1. isolated Sb atom in bulk Ag subjected to +0.9 GPa at 500 °C: our DFT code (LDA) (remark: positive pressure is hydrostatic tension) exchange barrier 0.530 eV, solute's relaxation volume 7.70 Å³, activation energy of the solute's diffusion 1.53 eV, log10 of the solute's D in cm²/s -11.92
2. Bi in Ag at 500 °C and −1.5 GPa: our DFT code (LDA) (remark: positive pressure is hydrostatic tension) exchange barrier 0.417 eV, attempt frequency 2.00 THz, activation energy of the solute's diffusion 1.61 eV, log10 of the solute's D in cm²/s -12.61
3. Pb in Ag at 500 °C and −1.5 GPa: VASP (PBE) (remark: positive pressure is hydrostatic tension) exchange barrier 0.308 eV, attempt frequency 1.41 THz, activation energy of the solute's diffusion 1.34 eV, log10 of the solute's D in cm²/s -10.70
4. isolated Tl atom in bulk Ir at a temperature of 800 °C: our DFT code (LDA) exchange barrier 0.557 eV, attempt frequency 2.12 THz, activation energy of the solute's diffusion 3.67 eV, log10 of the solute's D in cm²/s -20.01
5. isolated Ni atom in bulk Al at a temperature of 550 °C: our DFT code (LDA) exchange barrier 1.02 eV, attempt frequency 1.12 THz, activation energy of the solute's diffusion 1.71 eV, log10 of the solute's D in cm²/s -12.75
6. isolated Sb atom in bulk Cu subjected to +0.4 GPa at 345 °C: VASP (PBE) (remark: positive pressure is hydrostatic tension) exchange barrier 0.441 eV, log10 of the solute's D in cm²/s -13.26
7. Ag in Rh at 750 °C and −0.5 GPa: PBEsol (remark: positive pressure is hydrostatic tension) exchange barrier 1.10 eV, attempt frequency 3.59 THz